Calculations on the gas-phase reaction AlCl3(thf) → AlCl3 + THF (thf: tetrahydrofuran) with PBE0-D3(BJ) (remark: this method missed its lab check) yield a bond dissociation enthalpy at 298 K of 150.0 kJ/mol and a reaction entropy at 298 K and 1 bar of 162 J/(mol K).
With HSE06//r²SCAN+rVV10, we obtain for H-terminated Si(111) (one H per top Si atom) with 5.2 H per nm² replaced by Cl (1.15 nm² cell) (remark: r2SCAN+rVV10 missed its lab check on level shifts) a highest occupied level of the slab (relative to vacuum) of -6.09 eV and a lowest unoccupied level of the slab (relative to vacuum) of -4.41 eV.
Calculations on the etch step (*Ge)(*GeH)(*Si)Si(OH) + HF(g) → (*Ge)(*GeH)SiF(OH) + *SiH (HF breaking the Si-Si back bond) on Si0.5Ge0.5(100), with OH on each dimer's Si and H on its Ge, on alternate sides of the row (at the Si that starts bonded to O at 1.66, Si at 2.36, Ge at 2.40 and Ge at 2.47 Å, whose 2.36 Å bond breaks, 1.22 nm² cell) with HSE06-D3(BJ)//r²SCAN+rVV10 (remark: r2SCAN+rVV10 missed its lab check on barriers; one random arrangement of the alloy) yield an activation barrier (from the adsorbed state) of 1.93 eV, a transition-state energy (relative to the separated reactants) of 1.27 eV and a reverse barrier of 2.09 eV.
Calculations on the gas-phase reaction SiMe(NMe2)3 → Si(NMe2)3 + Me with CCSD(T)//PBE0-D3(BJ) yield a bond dissociation enthalpy at 298 K of 385.3 kJ/mol.
With rev-vdW-DF2, we obtain for solid W(C7H7O2)(allyl)(CO)2 (C7H7O2 has SMILES COC([O-])=C1C=CC=C1) (molecular crystal, space group C2/c, 4 formula units per primitive cell, hypothetical packing copied from the Mo analogue) (remark: this method missed its lab check on differences between like compounds; this functional's sublimation energies depend on the pseudopotentials) a static sublimation energy (no vibrations) of 124.2 kJ/mol, a sublimation enthalpy at 298 K (estimated as the static energy minus 2RT) of 119.2 kJ/mol, an energy to separate the crystal into unrelaxed molecules of 135.1 kJ/mol and an energy change of a free molecule on relaxing from its shape in the crystal of -10.9 kJ/mol.
With B2GP-PLYP-D3(BJ)//ωB97X-D3(BJ), we obtain for the gas-phase dissociative electron attachment e⁻ + 4-MeC6H4NH2 → C7H8N (SMILES Cc1ccc([NH])cc1) + H⁻ (parent molecule: 4-methylaniline) (remark: not checked against measurements; spin-contaminated) a thermochemical threshold energy at 0 K of 3.42 eV.
Calculations on an N atom (bonded to 2 C, and to Al of the surface) of intact adsorbed pyridine on amorphous Al2O3 with 7.2 OH per nm² (coverage 0.90 per nm²) with r²SCAN+rVV10 (remark: one small patch, and a learned potential made the glass; the surface is metastable, as it has a lower form) yield a bond length N-C of 1.34 Å, a bond length N-Al (to the surface) of 2.04 Å and a height above the adsorbate-free surface's top heavy atom of 0.1 Å.
With r²SCAN ΔSCF on r²SCAN+rVV10 geometries, we obtain for a surface O atom (bonded to H and Si, and to Al of the adsorbate; 0.1 Å above the adsorbate-free surface's top heavy atom) beside intact adsorbed AlMe3 on silanol-terminated SiO2 (α-cristobalite, (101) face) with 4.9 single ≡Si–OH sites per nm² (coverage 0.61 per nm²) (remark: its lab check passed, but had no case like this) a core-level O 1s binding energy (from the vacuum level of the adsorbate-free surface, calibrated to one measured line) of 539.50 eV, a core-level O 1s binding-energy shift (relative to the substrate's own line) of 1.52 eV, an initial-state part of the O 1s shift (relative to the substrate's own line) of 1.19 eV and a final-state (screening) part of the O 1s shift (relative to the substrate's own line) of 0.33 eV.
With one-shot HSE06 on r²SCAN+rVV10 orbitals and geometries, we obtain for a free-standing (101) film of 3 cation layers cut from polar orthorhombic (Pca21) ZrO2 (polar axis c, bare, faces named by its polarization as cut) (remark: not checked against measurements) an energy of the crystal that it was cut from relative to the bulk monoclinic (P21/c) phase of 62.4 meV per cation.
With DFT (PBEsol), we obtain for anatase-type TiO2 containing 2 interstitial H and 1 Ti-site Pb for every 8 formula units (lowest arrangement found, stress-free, space group P2, the ideal anatase cell's axes a ≤ b) (remark: not checked against measurements) a lattice constant a of 3.746 Å, a lattice constant b of 3.746 Å, a lattice constant c of 10.711 Å, a volume per formula unit of 37.57 Å³ and a largest deviation of a cell angle from 90° of 1.1 degrees.
Calculations on an Al substitutional on Hf (Al_Hf) in baddeleyite-type hafnium(IV) oxide (charge -1, no free-carrier scattering, 1e20 defects/cm³, averaged over directions) with PBEsol (partly with r²SCAN force constants) + T-matrix and Boltzmann transport (remark: the same calculation in r2SCAN missed its lab check on dopants that give free carriers; the defect's scattering is probably a little low; the host's anharmonic force constants fit less well than usual) yield a lattice thermal conductivity at 300 K (free paths limited by boundaries to 20 nm) of 4.74 W/(m K), a lattice thermal conductivity at 300 K (free paths limited by boundaries to 100 nm) of 7.19 W/(m K) and a lattice thermal conductivity at 300 K (free paths limited by boundaries to 1000 nm) of 9.96 W/(m K).
Calculations on the reaction TaCp(CO)* → Ta(CO)* + (Cp)* on N-terminated ε-TaN(10-11) with harmonic transition-state theory on RPBE//rev-vdW-DF2 (remark: no saddle, and the path may rise further) yield a log10 of the forward rate constant in s⁻¹ (200 °C) of -8.1, a log10 of the forward rate constant in s⁻¹ (300 °C) of -4.5, a log10 of the forward rate constant in s⁻¹ (400 °C) of -1.9 and a log10 of the backward rate constant in s⁻¹ (300 °C, per site at unit coverages) of 13.1.
With HSE06 hybrid DFT, we obtain for La on Zr's site in HfZrO4 [Pc] (polar orthorhombic phase, Hf and Zr in alternate (001) planes, charge 0, spin 1/2, about C1 symmetry, nucleus: Hf with 7 O at 2.02 to 2.27 Å, 4.02 Å from the atom with the most spin) (remark: a lower, rearranged state exists) a net spin on the atom (in its Voronoi cell) of 0.007 electrons, a net p spin on the atom (in its PAW sphere) of 0.002 electrons and a net d spin on the atom (in its PAW sphere) of 0.003 electrons.
With PBE0-D3(BJ), we obtain for the gas-phase reaction TaO(OMe)3 → TaO(OMe)2 + OMe a Ta-O distance to the leaving ligand in the reactant of 1.887 Å, a total Wiberg-Mayer bond order to the leaving ligand of 0.94, a relaxed force constant of the bond that breaks of 415 N/m, a Bader charge on the leaving ligand in the reactant of -0.60 e and an electronic dissociation energy to unrelaxed fragments of 494 kJ/mol.
Calculations on an In atom (bonded to 5 O at 2.09 to 2.16 Å) in a-In–Ga–Zn–O with cation ratio In:Ga:Zn = 1:1:2 (defect-free, quenched sample 2) with LAK on r²SCAN geometries (remark: such values missed their lab check, which had only other elements; a learned potential made the glass) yield a quadrupole coupling C_Q of ¹¹⁵In of -176 MHz.
With r2SCAN meta-GGA, we obtain for cadmium-doped Hf0.5Zr0.5O2 in the polar Pca2_1 phase, Cd on 6.25% of cation sites with compensating V_O on 3.12% of O sites (stress-free, one quasi-random Hf15Zr15Cd2O62 cell, lowest unconstrained path found for polarization reversal in 32 formula units) (remark: not checked against measurements) a switching barrier of 32.9 meV per formula unit.